First-principles data

Within the study of doping limits (r2SCAN, against HSE06's band edges), DyIn3O6 [I212121] is found to have an EF − EV at the p-type doping limit of 1.00 eV and an n-type Fermi-level pinning position below the conduction band edge of -1.10 eV.